Computed values

AlN(10-10) with F on all top-layer Al sites and H on all top-layer N sites, one atom per site, recoil ejection of Al from the surface, Al atom 2.45 Å below the topmost atom, with 4 Al-N bonds to the surface, 23.61 eV recoil along the outward surface normal, 0.93 nm² cell, 0 K, single trajectory by r2SCAN molecular dynamics => displacement of Al along the outward surface normal after 91.17 fs 6.56 Å